compound, space group, case, functional, result
CrGa2S4, #164, "isolated sheet, 1 layer thick", rVV10, work function 3.9 eV
CaLa2RuO6, #14, -, EV93, largest spin moment on one atom 1.498 μB